Simulation summary

[PBEsol] Au2AgSb2Sn (P-4m2): formation energy per atom = -0.01 eV/atom